Computed values

According to r2SCAN+rVV10, a free-standing (101) film of 5 cation layers cut from tetragonal (P42/nmc) ZrO2 (indexed on a 3.6 × 3.6 × 5.2 Å cell, 1×2 cell, bare) (remark: not checked against measurements) has a surface stress along the 7.19 Å cell edge (tensile positive) of 3.27 N/m, an in-plane surface stress normal to the 7.19 Å lattice vector (positive = tensile) of 4.64 N/m and an abs. shear surface stress (along the 7.19 Å cell axis) of 0.01 N/m.